Computed values

Task: estimate the HISS result for the (1 1 0) Rb3As2 surface (space group C2/c) (18.9 Å film) (remark: doubtful: it includes the strain energy of another functional's geometry).
Answer: surface energy 0.15 J/m²

Q: What does DFT-PBEsol give for the (110) surface of Y2PdAg (space group P4/mmm) (5.0 Å film)?
A: The surface energy is 1.04 J/m².

Task: estimate the DFT-HSE06 result for the (010) surface of FeNi5 (space group Cmmm) (10.4 Å film) (remark: doubtful: it includes the strain energy of another functional's geometry).
Answer: surface energy 2.44 J/m²

Q: What does optB88-vdW give for the (100) surface of TiIrAu (space group C2/m) (13.1 Å film) (remark: doubtful: it includes the strain energy of another functional's geometry)?
A: The surface energy is 2.09 J/m².

Task: estimate the DFT (LDA) result for the (10-10) CoPt2 surface (space group P-62m) (18.9 Å film) (remark: doubtful: it includes the strain energy of another functional's geometry).
Answer: surface energy 2.55 J/m²

Task: estimate the DFT-r2SCAN result for the (11-20) TlNiGaF6 surface (space group P312) (7.8 Å film).
Answer: surface energy 0.54 J/m²

Q: What does DFT-HSE06 give for the (1 0 0) LaAuN surface (space group P4/nmm) (9.1 Å film) (remark: doubtful: it includes the strain energy of another functional's geometry)?
A: The surface energy is 1.24 J/m².

Task: estimate the r2SCAN+D3(BJ)-ATM result for the (11-20) ordered Cd0.4Zn0.6Se surface (space group R3m) (6.1 Å film).
Answer: surface energy 0.49 J/m²

Task: estimate the HISS result for the (1 0 0) CuSn2GaO4 surface (space group C2/m) (16.9 Å film) (remark: doubtful: it includes the strain energy of another functional's geometry).
Answer: surface energy 0.20 J/m²

Task: estimate the DFT-HSE06 result for the (100) surface of V3Ga2 (space group P4/mbm) (6.5 Å film) (remark: doubtful: it includes the strain energy of another functional's geometry).
Answer: surface energy 2.61 J/m²

Task: estimate the DFT (LDA) result for the (0 1 0) ordered PbSe0.5Te0.5 surface (space group C2/m) (11.1 Å film) (remark: doubtful: it includes the strain energy of another functional's geometry).
Answer: surface energy 0.51 J/m²

Q: What does DFT-HSE06 give for the (11-20) surface of Mo2CoNi2Si4 (space group P-3m1) (3.8 Å film) (remark: doubtful: it includes the strain energy of another functional's geometry)?
A: The surface energy is 1.77 J/m².

Q: What does SevenNet-0 (machine-learned potential) give for the (1 1 0) TaMn2Si surface (space group Fm-3m) (4.1 Å film)?
A: The surface energy is 2.31 J/m².

Task: estimate the DFT-PBEsol result for a (0 0 1) slab of nickel monoboride (NiB) (space group Cmcm) (7.4 Å film).
Answer: surface energy 2.85 J/m²

Q: What does DFT-HSE06 give for the (0 1 0) Mg4La2PtPd surface (space group Amm2) (6.4 Å film) (remark: doubtful: it includes the strain energy of another functional's geometry)?
A: The surface energy is 0.98 J/m².

Task: estimate the PET-MAD-S 1.6 (machine-learned potential) result for the (11-20) Y2ZnGa3 surface (space group P3m1) (8.7 Å film).
Answer: surface energy 1.37 J/m²